Q: What does PBE give for K2ZrWO6 (space group P4/mmm)?
A: The DOS within ~0.2 eV of EF is 0.093 states/eV per atom.

Q: What does revPBE give for monoclinic Ni2AgCu3 (space group Pm, #6)?
A: The DOS within ~0.2 eV of EF is 0.619 states/eV per atom.

Q: What does PBE give for rhombohedral W3Re (space group R-3m, #166)?
A: The DOS within ~0.2 eV of EF is 0.704 states/eV per atom and the average vF is 6.555 10⁵ m/s.

Q: What does revTPSS give for trigonal PbSi2CGe2 (space group P3m1, #156)?
A: The DOS within ~0.2 eV of EF is 0.283 states/eV per atom.

Task: estimate the r2SCAN result for tetragonal CSi3 (space group P-4m2, #115).
Answer: DOS within ~0.2 eV of EF 0.075 states/eV per atom

Task: estimate the PBEsol result for hexagonal SrNi5 (space group P6/mmm, #191).
Answer: DOS within ~0.2 eV of EF 1.241 states/eV per atom, spin polarization ratio near the Fermi energy -49.23 % and largest local magnetic moment (spin contribution) 0.504 Bohr magnetons

Q: What does PBEsol give for hexagonal Ru5Ir (space group P-6m2, #187) (+2.4% strain along [1-100], no Poisson relaxation) (remark: doubtful: the k-mesh, or the interpolation on it, may be too coarse)?
A: The DOS within ~0.2 eV of EF is 0.830 states/eV per atom.

Task: estimate the PBE+D3(BJ) result for monoclinic WReS4 (space group Cm, #8) (+3% (100) biaxial strain) (remark: doubtful: the average over energy may be far from the value at the Fermi level itself, and can even change the other way).
Answer: DOS within ~0.2 eV of EF 0.507 states/eV per atom

Q: What does PBE give for tetragonal MoAl2 (space group P4/mmm, #123) (+1.5% (001) biaxial strain)?
A: The DOS within ~0.2 eV of EF is 0.504 states/eV per atom, the average vF is 3.972 10⁵ m/s, the strain energy is 5.126 meV per atom and the half-trace of the in-plane stress tensor (compression negative) is 2.778 GPa.

Q: What does PBE+D3(BJ) give for MoVS2Se2 (space group P-6m2) (-1.2% biaxial strain in the (0001) plane)?
A: The DOS within ~0.2 eV of EF is 0.279 states/eV per atom, the spin polarization ratio near the Fermi energy is 2.02 %, the largest local magnetic moment (spin contribution) is 0.719 Bohr magnetons, the strain energy is 3.821 meV per atom and the half-trace of the in-plane stress tensor (compression negative) is -2.787 GPa.

Task: estimate the optB88-vdW result for tetragonal TaW (space group P4/nmm, #129).
Answer: DOS within ~0.2 eV of EF 0.606 states/eV per atom and average vF 7.139 10⁵ m/s

Task: estimate the PBEsol result for tetragonal Cd7Sn (space group P4/mmm, #123) (sheared by +1.5% between the [001] and [100] axes).
Answer: DOS within ~0.2 eV of EF 0.362 states/eV per atom and shearing stress -0.151 GPa

Task: estimate the LDA result for 1T-TiTe2 (space group P-3m1, #164).
Answer: DOS within ~0.2 eV of EF 0.470 states/eV per atom, average vF 4.631 10⁵ m/s, Drude plasma energy ħω_p averaged over directions 3.308 eV, ab-plane unscreened plasma frequency 3.668 eV, (ρλ)_avg over directions 21.99 10⁻¹⁶ Ω m² and product of resistivity and electron mean free path in the ab plane 17.95 10⁻¹⁶ Ω m²

Task: estimate the optB88-vdW result for C15 ZrZn2 (space group Fd-3m) (-1% uniaxial strain along [001]).
Answer: DOS within ~0.2 eV of EF 1.238 states/eV per atom, strain energy 0.876 meV per atom and longitudinal stress in uniaxial tension (+) or compression (−) -1.861 GPa

Task: estimate the optB88-vdW result for hexagonal PdSe2 (space group P63/mmc, #194).
Answer: DOS within ~0.2 eV of EF 0.562 states/eV per atom

Task: estimate the WC result for CaF2-type CoSi2.
Answer: DOS within ~0.2 eV of EF 0.344 states/eV per atom and average vF 7.521 10⁵ m/s